Calculations on HCOOH over fluorinated rutile SnO2(110) bearing F at 4.7 nm⁻² in terminal and 4.7 nm⁻² in bridging sites (coverage 0.78 × 10¹⁴ cm⁻², molecular state) with HSE06-D3//r2SCAN+rVV10 (remark: not checked against measurements; depends on the slab's thickness) yield an adsorption energy E_ads (negative = exothermic) of -0.60 eV.
Calculations on Be incorporated on the Zn sublattice in MgZn3Se4 [P-43m, #215] (ordered alloy, at the chemical-potential limit that minimizes the defect formation energy, μ_Be = -0.17 eV and μ_Zn = 0 eV referenced to the elements) with r2SCAN with HSE06 band edges (remark: not checked against measurements) yield a formation energy (charge +2, Fermi level at VBM) of 0.92 eV, a formation energy (charge 0, Fermi level at VBM) of 0.22 eV and a formation energy (EF = Eg/2) of 0.22 eV.
Calculations on W on In's site next to Zn on In's site in bixbyite In2O3 [Ia-3] (in its lowest form at each charge) with HSE06 (remark: not checked against measurements) yield a charge-state +2 relaxation volume, Fermi level pinned to the valence band edge of -3.6 Å3, a ΔV_rel (q = +2, EF = EC) of 8.3 Å3, a lowest (most negative or least positive) strain derivative of the formation energy among defect orientations, (001) biaxial tension, charge state +2, Fermi level at the valence band maximum of 6 meV/%, a max. slope of formation energy vs. (001) biaxial tensile strain across orientational variants of the defect, q = +2, EF = VBM of 62 meV/%, a strain derivative of the defect formation energy for uniaxial stress along [110] (tensile strain positive), charge state +2, EF at the VBM, minimum over defect orientations of -15 meV/% and a formation energy change per unit tensile strain under [110] uniaxial stress, highest value over orientations, q = +2, EF at the valence band maximum of 31 meV/%.
With PBEsol, we obtain for the band of the O-H stretch of weakly hydrogen-bonded OH bonded to Ga and In (one mode per cell) at the reacting site after the step O-SiH2(NEt2)* + H2O → O-SiH2(OH)* + HNEt2 (earlier: SiH2(NEt2)2 binds at O-H and loses NEt2 as HNEt2) on InGaZnO4 (amorphous, surface OH: 6.9 nm⁻²) (1.2 nm² surface cell) (remark: one small patch, and a learned potential made the glass; the product may have lower forms) a mean length of the bonds involved in the stretch of 0.980 angstrom.
With PBEsol, we obtain for the band of the antisymmetric Hf-Cl stretch of Cl bonded to Hf (mixed with the motion of the slab's own bonds; 2 modes per cell) at the reacting site after the step O-H* + HfCl4 → O-HfCl3* + HCl on Si0.5Ge0.5(100) with each dimer bearing OH at its Si end and H at its Ge end, on alternating sides from dimer to dimer along the row (1.2 nm² surface cell) (remark: not checked against measurements; one random arrangement of the alloy; the product may have lower forms; less sure, as it couples to atoms that were held; rough, from few k-points) an integrated IR absorption intensity per cell, summed over both in-plane polarisations of 120 km/mol.
With transition-state theory on PBEsol with r2SCAN+rVV10's prefactor, we obtain for an isolated Au adatom at the B-type step (triangular microfacet) on Re(0001) (remark: the same calculation in r2SCAN+rVV10 missed its lab check on barriers) a periphery-diffusion hopping rate per path along the foot of the step at 25 °C of 770 s⁻¹, a periphery-diffusion hopping rate per path along the foot of the step at 100 °C of 53000 s⁻¹, a periphery-diffusion hopping rate per path along the foot of the step at 250 °C of 6.6e+06 s⁻¹ and a periphery-diffusion hopping rate per path along the foot of the step at 400 °C of 9.6e+07 s⁻¹.
Calculations on hydrolytic cleavage of the silicon–oxygen bond of the SiO2 model compound Si(OSiH3)(OH)2-OSiH3 by H2O in an aqueous medium (with 1 more explicit water, in pure H2O, adduct-forming associative path) with ωB97M-V/SMD//B3LYP-D4 (remark: this method missed its lab check; the change with temperature is unreliable) yield a maximum Gibbs energy rise from the reactants or any minimum to a later transition state at 80 °C of 122.5 kJ/mol, a log10 of the Eyring rate constant per bond (s⁻¹) in pure water at 80 °C of -5.2, a maximum Gibbs energy rise from the reactants or any minimum to a later transition state at 160 °C of 137.1 kJ/mol and a log10 of the Eyring rate constant per bond (s⁻¹) in pure water at 160 °C of -3.6.
With HSE06, we obtain for an ordinary Si-Si bond with 2 additional hydrogen atoms close to the interface between SiO2 and Si0.75Ge0.25(001) coherently strained to Si (in the Si0.75Ge0.25, 1.6 Å away from interface 1) (remark: one site in one model; includes a wider rearrangement of the stack; its depth differs with its charge; not checked against measurements) an Eb relative to 2 free H atoms (positive if bound), at fixed charge q = 0 of 4.29 eV, a binding energy relative to 2 free H atoms (positive if bound), Fermi level at the VBM of Si0.75Ge0.25 of 4.29 eV, an energy gained on binding 2 isolated hydrogen atoms, Fermi level at mid-gap of Si0.75Ge0.25 of 4.29 eV and an energy gained on binding 2 isolated hydrogen atoms, Fermi level at the CBM of Si0.75Ge0.25 of 4.29 eV.
Calculations on SiF3(SiH2CH3) + HF → SiH3(CH3) + SiF4 (in water) (1 M undissociated species in pure water, implicit solvent only) with DLPNO-CCSD(T)/CBS//B3LYP-D4 plus ωB97M-V/SMD solvation (remark: checked against only a few measurements; the continuum hydrates HF too weakly) yield a reaction Gibbs energy ΔrG at 25 °C of -133.0 kJ/mol.
With r2SCAN ΔSCF on r2SCAN+rVV10 geometries, we obtain for a Sn atom (in C6H18N3Sn; bonded to 3 N, and to F of the surface) of reacted Sn(NMe2)4 (split into C6H18FN3Sn (with F from the slab, with no bond to the surface) and C2H6N (on Si)) on Si(100)-(2×1) with two F atoms per dimer, one at each end (coverage 0.85 × 10¹⁴ cm⁻²) (remark: not checked against measurements; other products may be lower) a Sn 3d5/2 core-level shift vs. Sn bonded to 4 N in gas-phase tetrakis(dimethylamido)tin of 1.09 eV, an initial-state part of the Sn 3d5/2 shift (relative to Sn bonded to 4 N in gaseous Sn(NMe2)4) of 1.99 eV and a final-state (screening) part of the Sn 3d5/2 shift (relative to Sn bonded to 4 N in gaseous Sn(NMe2)4) of -0.90 eV.
With r2SCAN, we obtain for an O atom (bonded to 3 In and 1 Ga; to 2 In and 1 Ga without the defect; 3.25 Å from the defect) at an O vacancy holding one H (charge -1; as H on metal; the missing O was bonded to 2 In and 1 Ga; nearest metals Ga at 1.6 Å, In at 1.9 Å, In at 2.4 Å, In at 3.1 Å and Ga at 3.1 Å) in amorphous indium-gallium oxide (2:1 In:Ga) (remark: not checked against measurements; a learned potential made the glass; metals trap two of the electrons, and in HSE06 such forms are almost never as stable as charge +1; without the cell's charged background, about 0.2 eV higher per unit of positive charge; with the core hole its sign may differ) an initial-state chemical shift of the O 1s binding energy from its mean in the defect-free film of -0.34 eV and an initial-state ΔBE(O 1s) vs. the same atom without the defect of 0.07 eV.
With DD-PBE0 on HSE06 geometries, we obtain for Be incorporated on the Ga sublattice complexed with Mn incorporated on the Ga sublattice in wurtzite gallium(III) nitride [P6_3mc, #186] (charge -1, spin 2, about Cs symmetry, nucleus: Ga with 4 N at 1.94 to 1.97 Å, 3.1 Å from the atom with the most spin, mean of 2 alike) (remark: the isotropic part lacks core polarization) an isotropic hyperfine parameter a(⁶⁹Ga) of 22.2 MHz and a ⁶⁹Ga anisotropic hyperfine parameter b (A∥ = a + 2b) of 1.06 MHz.
With r2SCAN, we obtain for a Ga atom (bonded to 4 O; 3.17 Å from the defect) at an O vacancy holding one H (charge +1; as H on metal; the missing O was bonded to 1 Ga and 3 Zn; nearest metals Ga at 1.9 Å, Zn at 2.1 Å, Zn at 2.7 Å, Ga at 2.8 Å and Zn at 3.1 Å) in amorphous Ga-Zn oxide (Ga:Zn = 1:1) (remark: not checked against measurements; a learned potential made the glass; without the cell's charged background, about 0.2 eV higher per unit of positive charge; with the core hole its sign may differ) an initial-state chemical shift of the Ga 1s binding energy from its mean in the defect-free film of 0.27 eV and an initial-state ΔBE(Ga 1s) vs. the same atom without the defect of -0.09 eV.
With r2SCAN, we obtain for a Ga atom (bonded to 5 O at 1.87 to 1.96 Å) in amorphous indium-gallium oxide (1:5 In:Ga) (defect-free, melt-quenched sample 3) (remark: such values missed their lab check; a learned potential made the glass) a ⁷¹Ga quadrupolar coupling constant C_Q of -17.1 MHz and an electric-field-gradient (EFG) asymmetry η of 0.80.
Calculations on InGaZnO4 in the R3m structure with 11.1% P occupancy of the Zn positions (dopant density 1.4×10²¹ cm⁻³) (crystal with separate Ga and Zn layers, neutral dopants in a periodic supercell, undoped r2SCAN lattice parameters, Cs site symmetry, without SOC) with TASK on r2SCAN geometries (remark: not checked against measurements; the host is distorted throughout the cell; another form is close in energy, and other methods may prefer it) yield an rms electron–impurity matrix element times supercell volume at momentum transfer 0.73 Å⁻¹, 1.51 eV from the band edge of 29 eV Å³.
With transition-state theory on HSE06-D3(BJ)//r2SCAN+rVV10, we obtain for the reaction O-H* + WF6 → O-WF5* + HF (first ligand exchange) on hydroxylated β-Ga2O3(010) with 5.8 terminal and 5.8 bridging OH/nm² (1.37 nm² supercell) (remark: r2SCAN+rVV10 missed its lab check on barriers; a higher saddle may lie on the way; a lower path may exist; a more strongly bound state lies off this path) a log10 of the rate constant in s⁻¹ from the adsorbed state at 100 °C of 6.0, a log10 of the rate constant in s⁻¹ from the adsorbed state at 200 °C of 7.3, a log10 of the rate constant in s⁻¹ from the adsorbed state at 300 °C of 8.2 and a log10 of the rate constant in s⁻¹ from the adsorbed state at 400 °C of 8.8.
With HSE06 on r2SCAN geometries, we obtain for an O atom (neighbours Ga at 1.97 Å (which has 6 O), In at 2.14 Å (6 O), In at 2.23 Å (6 O), In at 2.47 Å (5 O); 3.54 Å from the defect) at an O vacancy holding one H (charge -1; as H on metal; the missing O was bonded to 3 In and 1 Ga; nearest metals Ga at 1.7 Å, In at 2.0 Å, In at 2.4 Å, In at 2.7 Å and In at 2.9 Å) in amorphous In-Ga oxide (In:Ga = 1:1) (remark: such values missed their lab check; a learned potential made the glass; the structure isn't a minimum in HSE06; it may ionize in a larger cell; metals trap two of the electrons, and in HSE06 such forms are almost never as stable as charge +1; the sign means little, as η is near 1) a nuclear quadrupole coupling constant C_Q of ¹⁷O of 3.09 MHz and an electric-field-gradient (EFG) asymmetry η of 0.89.
With HSE06 on r2SCAN geometries, we obtain for a Zn atom (bonded to 4 O; 3.39 Å from the defect) at an O vacancy (charge 0; the missing O was bonded to 1 In and 3 Zn; nearest metals In at 2.1 Å, Zn at 2.2 Å, Zn at 2.5 Å, Zn at 2.7 Å and Zn at 3.1 Å) in amorphous In-Zn oxide (In:Zn = 1:5) (remark: such values missed their lab check; a learned potential made the glass; it may ionize in a larger cell; the sign means little, as η is near 1) a C_Q(⁶⁷Zn) of 17.0 MHz.
Calculations on the reaction Mn(NMe2)2* → Mn vacancy + Mn(NMe2)2(g) at a top Mn atom (originally bonded to 5 Cl) on MnCl2(10-14) surface (1.58 nm² supercell) with rev-vdW-DF2//r2SCAN+rVV10 (remark: not checked against measurements) yield an energy to desorb the etch product of 2.74 eV.
Calculations on a Ga atom (bonded to 4 O; 3.74 Å from the defect) at interstitial H (charge -1; as H on metal; nearest metals Ga at 1.5 Å, Ga at 2.4 Å, Ga at 2.8 Å, Ga at 3.1 Å and Ga at 3.3 Å) in a-In–Ga–Zn–O with cation ratio In:Ga:Zn = 2:3:1 with LAK on r2SCAN geometries (remark: such values missed their lab check; a learned potential made the glass; usually not the lowest form at this charge; includes a lasting rearrangement of the glass; the sign means little, as η is near 1) yield a ⁷¹Ga quadrupolar coupling constant C_Q of 13.1 MHz.
Calculations on the gas-phase reaction SiHCl2NH2 + NH3 → SiHCl(NH2)2 + HCl with transition-state theory with Eckart tunneling on PW6B95-D3(BJ)//ωB97X-D3(BJ) (remark: the same calculation in ωB97M-V missed its lab check on rates) yield a log₁₀[k∞(100 °C)/(cm³ molec⁻¹ s⁻¹)] of -17.7, a log₁₀[k∞(200 °C)/(cm³ molec⁻¹ s⁻¹)] of -17.0, a log₁₀[k∞(300 °C)/(cm³ molec⁻¹ s⁻¹)] of -16.4 and a log₁₀[k∞(400 °C)/(cm³ molec⁻¹ s⁻¹)] of -16.0.
With rev-vdW-DF2, we obtain for SiI3N(CH3)2* dissociation to SiI2N(CH3)2* + I* over Si-terminated HfSi(210) (lattice constants b < c < a) (remark: this method missed its lab check; an adsorbate has partly split; it probably has a faster way to split; further bonds break past the saddle) an activation energy from the adsorbed reactant of 0.13 eV.
With rev-vdW-DF2//r2SCAN+rVV10, we obtain for the removal of one surface atom as GeO(g) on H-terminated Ge(111) (one H per top Ge) with 7.2 O per nm² adsorbed (1.25 nm² supercell) (remark: not checked against measurements; an upper bound) an energy cost of removal at the easiest site found, with any ligands abstracted from the surface of 3.24 eV.
With PBEsol ΔSCF on r2SCAN+rVV10 geometries, we obtain for a surface O atom (bonded to O and 4 La; 2.2 Å below the adsorbate-free surface's top heavy atom) beside reacted F2 (split into 2 × F (on La)) on clean hexagonal La2O3(0001) (coverage 0.83 × 10¹⁴ cm⁻²) (remark: its lab check passed, but had no case like this; other products may be lower; a little less sure, as it converged slowly) an O 1s core-level binding energy (CLBE, from the surface's pre-adsorption vacuum level, aligned to one measured peak) of 536.36 eV.
Calculations on a surface Mo atom (bonded to 10 Mo, and to W and 2 Cl of the adsorbate; 0.1 Å above the adsorbate-free surface's top heavy atom) beside intact adsorbed WOCl4 on bare (110)-oriented molybdenum surface (coverage 0.89 × 10¹⁴ cm⁻²) with r2SCAN+rVV10 (remark: partly dissociated, with a bond stretched by over 18%; at best metastable, as a reacted form is lower) yield a shortest Mo-Mo bond distance of 2.68 angstrom, a d_max(Mo–Mo) of 3.39 angstrom, a bond length between surface Mo and adsorbate W of 2.62 angstrom, a shortest Mo–Cl_ads bond distance of 2.71 angstrom and a Mo-Cl bond length to adsorbate (max) of 2.72 angstrom.
With LDA on r2SCAN+rVV10 geometries, we obtain for a shorted capacitor of polar (Pca21) HfO2 (111) between Ru(0001) electrodes (6 cation planes thick, hcp Ru strained to fit the film, abrupt single-domain model, polarization counted from cubic fluorite, with 1 O removed for each outermost cation at its top interface, polarized away from the top interface) (remark: not checked against measurements; includes any change in the interface's reconstruction) a relative formation energy ΔEf (stoichiometric interface as zero, O2 reservoir at 0 K, uncorrected) of 4.35 eV per O removed.
Calculations on the reaction Ga-O-H* + SiMe3(NMe2) → Ga-O-SiMe3* + HNMe2 (next cycle's ligand exchange; following O-H* + GaMe3 → O-GaMe2* + CH4 and then O-GaMe2* + H2O → O-GaMe(OH)* + CH4 and then O-GaMe(OH)* + H2O → O-Ga(OH)2* + CH4; the grafted Ga is bonded to one O and one OH of the surface) on α-cristobalite SiO2(101) with 4.9 single silanols per nm² (1.63 nm² cell) with RPBE//r2SCAN+rVV10 (remark: not checked against measurements; the starting surface has a lower form) yield a reaction energy with reactants and products at infinite separation of -0.64 eV, a net energy change from isolated reactants to isolated products at the most favorable site examined of -0.55 eV, a pre-desorption reaction energy E_rxn (vs. separated reactants) of -0.41 eV and a desorption energy of the gaseous byproduct of -0.23 eV.
With RPBE on rescaled r2SCAN geometries, we obtain for cleavage fracture on a (111) plane decorated with Bi_Rh substitutional defects in Rh (metallic rhodium) [Fm-3m, #225] (1 Bi per 4 primitive in-plane unit cells (planar density 4.0 × 10¹⁴ cm⁻²), electrically neutral cell, fracture plane between layers initially 2.19 Å apart) (remark: not checked against measurements) a change in the work of rigid separation from the pure host value, per bismuth atom of -1.62 eV, an ideal cleavage strength (rigid separation, estimated at the opening where the r2SCAN stress peaks) of 21.8 GPa and a relative shift of the maximum traction from the pure-crystal value, estimated at the opening of maximum traction in r2SCAN of -26.8 %.
Calculations on substitutional Mn on the Ni site at the Σ5(210)[001] symmetric tilt grain boundary of CsCl-type NiAl (solute coverage 5.45 atoms/nm²) with LDA + Landauer transport (remark: the same calculation in r2SCAN missed its lab check on pure metals' clean boundaries; the solute changed the boundary's structure; what a magnetic solute adds depends strongly on the functional; may not be converged) yield a spin-up specific resistance of 1.41 fΩ m² and a spin-down channel area-specific resistance of 2.19 fΩ m².
With optB88-vdW//rev-vdW-DF2, we obtain for SiH3SiH2SiH2 on the Si-terminated (112) surface of tetragonal MoSi2 bearing 1.8 C6H6 species per nm² (supercell area of 1.65 nm²) (remark: the same calculation in rev-vdW-DF2 missed its lab check on clean surfaces; an adsorbed state may be short-lived) a formation energy referenced to gas-phase SiH4 and H2 of -0.92 eV.
With RPBE on rescaled r2SCAN geometries, we obtain for the H-O pair (interstitial H and interstitial O) in Nb [Im-3m] (108-site supercell, 3.27 Å apart, sharing 1 host neighbour, H beside 4 Nb, O beside 6 Nb) (remark: not checked against measurements) a binding energy (positive for attraction) of -0.136 eV.
Calculations on substitutional lithium on an titanium site in a-Ru50Ti50 (averaged over the different sites) with r2SCAN (remark: not checked against measurements; a learned potential made the glass; only 1 site gave a value) yield a site-substitution energy against elemental bulk Li and Ti of 1.45 eV.